Crystal; Space group; Case; Functional; Ionization energy [eV]
SbSiTe3; R-3; (0001) surface; r2SCAN+D4; 5.0
sodium octahydrotriborate (NaB3H8); Pmn21; (100) face; r2SCAN+rVV10; 7.5
aluminum arsenite (AlAsO3); R-3; (0001) face; DFT (r2SCAN); 6.0
CaB4O6F2; P-1; (001) face; r2SCAN+rVV10; 7.7
Rb2Mg2S3; C2/m; (001) face; DFT (r2SCAN); 3.3
aluminum selenide (Al2Se3); Cc; (010) face; DFT (r2SCAN); 5.9
Tl2HfS3; P21/m; (001) face; DFT (r2SCAN); 4.5
Ba4FeNbO8; P21/c; (100) face; r2SCAN+U; 2.9
α-Hg3S2Cl2; -; (100) face; r2SCAN+rVV10; 6.7
Cs2HgSnSe4; I-42m; (110) surface; DFT (r2SCAN); 3.5
Na8As2Se; C2/m; (201) face; r2SCAN+rVV10; 2.7
ScGeSe3; R-3; (0001) face; r2SCAN+rVV10; 6.4